First-principles data

| crystal | symmetry | case | functional | remark | result | measured |
|---|---|---|---|---|---|---|
| BaSc2S3 | P-3m1 | (11-20) surface, 5.7 Å film | PBEsol | - | DOS within ~0.2 eV of E_F 0.435 states/eV per atom | - |
| Y2PdSe (yttrium palladium selenide) | R-3m | Te substitutional on Se, 1 in every 7 substituted | r²SCAN | doubtful: the cells may differ in a second way, such as a distortion that only some of them made, so their differences needn't come from the stated change | average nearest-neighbor distance at the 6-coordinate dopant site 3.153 angstrom | - |
| NaMnGe2O6 | C2/c | N substitutional on O (4-fold site), 4.17% N-doped | PBEsol | - | net spin magnetization integrated over the cell 15 Bohr magnetons; largest atomic spin magnetic moment 3.315 Bohr magnetons | - |
| Sb4Se3 | C2/m | Cl substitutional on Se (site 3 of 3), 1 in every 18 substituted | HSE06+D3(BJ) | doubtful: it includes the strain energy of another functional's geometry | substitution energy 0.2 eV | - |
| MgZnO2 (magnesium zinc oxide) | Pmc2_1 | neutral O vacancy defect (site 2 of 2), 32-atom supercell, referenced to the pure elements | PBEsol | - | E_f 4.8 eV | - |
| TaW2S3Se3 | Cm | - | r2SCAN+D3(BJ) | - | formation enthalpy -0.9 eV per atom | - |
| SrVZnF6 (strontium vanadium zinc fluoride) | P312 | neutral Cu interstitial, 27 atoms per supercell | PBEsol | - | net spin magnetization integrated over the cell 8 Bohr magnetons; largest atomic spin magnetic moment 2.175 Bohr magnetons | - |
| TiV3C2P2 | P3m1 | (11-20) surface, 4.6 Å thick | LDA | - | DOS within ~0.2 eV of E_F 0.710 states/eV per atom | - |
| SrCa4S5 (strontium calcium sulfide) | C2/m | neutral Ca vacancy defect (site 2 of 2), 30 atoms per supercell | HSE12 | - | calculated widest DOS gap near the Fermi level E_F 3.312 eV; largest atomic spin magnetic moment 0.206 Bohr magnetons | - |
| MgHgZn2Te4 (magnesium mercury zinc telluride) | R3m | neutral Zn-on-Mg antisite defect, 32-atom supercell, referenced to the pure elements | r²SCAN | - | E_f 1.0 eV | - |
| Sc-Zr-Ru-Ir compound ScZrRuIr | F-43m | - | PET-OMAD-S (machine-learned potential) | - | VRH shear modulus G 78.45 GPa; VRH Young's modulus 205.0 GPa; second-order elastic constant C11 283.5 GPa; second-order elastic constant C12 122.8 GPa; second-order elastic constant C44 77.18 GPa; polycrystalline Poisson's ratio ν (Hill average) 0.306 | - |
| Au2SnSb (gold tin antimonide) | R3m | (11-20) surface, 8.3 Å thick | r²SCAN | - | surface energy γ 0.4 J m⁻² | - |
| zincblende HgSe | - | Bi substitutional on Hg, 1 in every 16 substituted | HSE06 | - | calculated widest DOS gap near the Fermi level E_F 0.535 eV; calculated energy of the lowest unoccupied state relative to the highest occupied state 0.000 eV | undoped HgSe (F-43m): band gap = 0.0 eV (zero-gap material) |
| Hg2ZnSe3 (mercury zinc selenide) | P3m1 | (11-20) surface, 6.3 Å thick | PBEsol | - | surface energy γ 0.3 J m⁻² | - |
| NiPdAu4Sn8 | C2/m | - | PBEsol | - | calculated energy gap 0.0 eV | - |
| SrCuSF | P4/nmm | (100) surface, 17.5 Å thick | r²SCAN | - | surface energy γ 0.7 J m⁻² | - |
| SnTaVS6 (tin tantalum vanadium sulfide) | Cm | two-dimensional crystal, 1 monolayer | MS-B86bl | doubtful: it includes the strain energy of another functional's geometry | formation enthalpy -0.7 eV per atom | - |
| Pd5O8 (palladium oxide) | F-43m | - | PBEsol | doubtful | formation enthalpy -0.3 eV per atom | - |
| Ba2SiSe5 | Cm | - | r²SCAN | - | average electron effective mass 0.99 m_e | - |
| CaHOAt | C2/m | - | LAK | doubtful: it includes the strain energy of another functional's geometry | formation enthalpy -2.0 eV per atom | - |
| TiGeTe4 | Cmc2_1 | P substitutional on Te (site 4 of 4), 1 in every 24 substituted | r2SCAN+D3(BJ) | - | substitution energy 0.7 eV | - |
| CaTi2O4-type MgAl2O4 | - | Ag substitutional on Al, 1 in every 12 substituted | r²SCAN | - | substitution energy 9.9 eV | - |
| In2Ga2AsSb3 | Pm | - | r²SCAN | - | calculated energy of the lowest unoccupied state relative to the highest occupied state 0.000 eV | - |
| Mg-Pd-Sn compound Mg2Pd3Sn3 | P6_3/mcm | - | BEEF-vdW | - | DOS within ~0.4 eV of E_F 0.348 states/eV per atom | - |
| WTiMo2S8 (tungsten titanium molybdenum sulfide) | Imm2 | - | r2SCAN+D3(BJ) | - | DOS within ~0.4 eV of E_F 0.251 states/eV per atom | - |
| BaAuSbSe3 | P2_1/m | (010) surface, 4.1 Å thick | HISS+SOC | doubtful: this k-mesh is coarse for a metal | ionization energy 5.4 eV | - |
| SiGeC4N8 | P-43m | - | r²SCAN | - | volume 22 A^3/atom | - |
| V3Sn5Ge (vanadium tin germanide) | C2 | - | r²SCAN | - | calculated energy gap 0.0 eV | - |
| B2PAs | I-42d | (110) surface, 6.6 Å thick | TASK | - | ionization energy 5.6 eV | - |
| PuOF | P4/nmm | (100) surface, 3.9 Å thick | r²SCAN | - | net spin moment 1.7 μB/atom | - |
| HfPd6Al | P4/mmm | Zn substituting for Pd (next to 4 Hf and 8 Pd), 1 in 24 | SevenNet-0 (machine-learned potential) | - | substitution energy 0.5 eV | - |
| LuBiO4 (lutetium bismuth oxide) | C2/c | (010) surface, 10.9 Å thick | TM | - | electron affinity (EA) 5.9 eV | - |